DFT results

According to DFT-r2SCAN, an In atom (neighbours O at 2.02, 2.06, 2.06 and 2.11 Å; nearest metal Zn at 3.26 Å; 4.72 Å from the defect) at an O vacancy holding one H (charge 0; as H on metal; the missing O was bonded to 2 In and 1 Ga; nearest metals Ga at 1.8 Å, In at 2.2 Å, In at 2.4 Å, Ga at 3.3 Å and Zn at 3.3 Å) in low-density a-InGaZnO<sub>4</sub> (ρ = 4.75 g/cm³) (remark: not checked against measurements; a learned potential made the glass; it may ionize in a larger cell; this method's Ga and In couplings were 30 to 70% too small in two measured radicals; the isotropic part lacks core polarization; this form is never the stable one in HSE06) has a ¹¹⁵In Fermi contact hyperfine coupling of 245 MHz, a principal value of A(¹¹⁵In) with the smallest magnitude of 241 MHz, a middle eigenvalue of the In-115 hyperfine matrix (ordered by magnitude) of 241 MHz and a ¹¹⁵In hyperfine coupling tensor principal component (largest in magnitude) of 253 MHz.
According to r2SCAN+rVV10, the band of the bend of OH bonded to Hf and Si (one mode per cell) at the reacting site after the step O-HfCl3* + H2O → O-HfCl2(OH)* + HCl (earlier: HfCl4 binds at O-H and loses Cl as HCl) on hydroxylated (101) face of α-cristobalite SiO<sub>2</sub> with 4.9 OH nm⁻² present as single silanols (1.6 nm² surface cell) (remark: not checked against measurements; the product may have lower forms) has an I<sub>IR</sub> per cell (E ⊥ surface) of 270 km/mol.